Simulation summary

DFT-r2SCAN predicts that a (110) slab of γ′-TaCo3 (top layer TaCo, then 2 Co) has a vacuum work function of 3.83 eV.
DFT-r2SCAN gives a (31-1) slab of Ca6Al2O in C2/m (top layer Ca, then Ca and Ca) a vacuum work function of 2.36 eV.
r2SCAN+rVV10 predicts that a (0001) slab of Ba2NiRh in R3m (top layer Ba, then NiRh) has a vacuum work function of 2.62 eV.
DFT-r2SCAN predicts that the (110) surface of Tb4FeGa12 in Im-3m (ending in 2 Ga over 2 Ga and Tb2FeGa2) has a vacuum work function of 4.02 eV.
DFT-r2SCAN gives a (101) slab of CrFeCoGe in Imm2 (top layer Cr, then Co) a vacuum work function of 3.54 eV.
DFT-r2SCAN gives a (10-11) slab of Li2AgGe in R-3m (top layer half a plane of Li, then Ag and Ag) a vacuum work function of 3.35 eV.
DFT-r2SCAN predicts that a (10-11) slab of Ca2NiAl3 in P63/mmc (top layer half a plane of Ca, then Al) has a vacuum work function of 3.57 eV.
DFT-r2SCAN predicts that the (201) surface of U2Co2Al in P4/mbm (ending in Co over U) has a vacuum work function of 3.11 eV.
DFT-r2SCAN predicts that a (001) slab of BaY4S6 in Cmcm (top layer half a plane of BaS, then S) has a vacuum work function of 2.96 eV.
DFT-r2SCAN predicts that a (10-10) slab of Sc9Ga3O2 in P-3m1 (top layer half a plane of Sc, then ScGaO, 2 Sc and ScGa) has a vacuum work function of 3.41 eV.
DFT-r2SCAN predicts that a (011) slab of Zr4CN in Imma (top layer half a plane of N, then 4 Zr) has a vacuum work function of 3.97 eV.
DFT-r2SCAN gives a (010) slab of TmAu3 in Pmmn (top layer 2 Au, then TmAu) a vacuum work function of 5.01 eV.
DFT-r2SCAN predicts that a (110) slab of La2Ni2Al in C2/c (top layer Ni, then La) has a vacuum work function of 2.95 eV.
DFT-r2SCAN gives a (11-21) slab of LaRu3Si2 in P6/mmm (top layer half a plane of Ru, then LaRu2Si2) a vacuum work function of 4.16 eV.
DFT-r2SCAN gives the (001) surface of V4SiC2 in Cmcm (ending in VSi over V) a vacuum work function of 4.42 eV.
DFT-r2SCAN gives a (110) slab of Sc2ZrO in Cmmm (top layer Zr, then Sc) a vacuum work function of 3.28 eV.
DFT-r2SCAN gives a (001) slab of CaB4 (calcium tetraboride) in P4/mbm (top layer 2 Ca, then B) a vacuum work function of 2.42 eV.
DFT-r2SCAN gives a (10-11) slab of Chevrel-phase KMo6S8 (top layer K, then S) a vacuum work function of 2.98 eV.
DFT-r2SCAN predicts that the (10-10) surface of Ti6N in P-31m (ending in 2 Ti over Ti2N) has a vacuum work function of 3.27 eV.
DFT-r2SCAN gives the (110) surface of Sc2Ni2Sn in P4/mbm (ending in half a plane of Sn over Sc) a vacuum work function of 4.14 eV.
DFT-r2SCAN gives a (100) slab of Cu2ZnSnSe2S2 in Fmm2 (top layer ZnSnSe2, then Cu2S2) a vacuum work function of 5.41 eV.
DFT-r2SCAN gives a (1-11) slab of TiV15O24 in P1 (top layer 8 O, then 8 V) a vacuum work function of 3.80 eV.
DFT-r2SCAN gives a (101) slab of Y6GaAl2 in Immm (top layer Al, then 2 Y) a vacuum work function of 3.27 eV.
r2SCAN+rVV10 gives the (103) surface of NdScSb in I4/mmm (ending in half a plane of Sc over Sb) a vacuum work function of 3.56 eV.